DFT results

According to RPBE at r²SCAN's lattice, F_i–Zn_Si in silicon (charge -1, C1 symmetry) has a F–Si bond length at the defect (64-site supercell, single k-point) of 1.661 Å.